First-principles data

We ran r2SCAN meta-GGA on C_Si-Mg_Si in 4H-SiC (4H polytype, charge +1, Cs symmetry, local vibrational mode: the highest of 4, mainly a stretch of C-C) (remark: the ground state's spin is unsure) and found that its proportion of the vibrational mode's kinetic energy localised on the carbon of the defect is 0.54, its fraction of the mode's kinetic energy on one C atom 1.43 Å from the defect C atom is 0.42 and its vibration angle of the defect's C atom with respect to the c-axis is 9 °.